DFT results

HfZr3Ge4Sb4 (space group I4mm) / PBEsol / bulk modulus B 110 GPa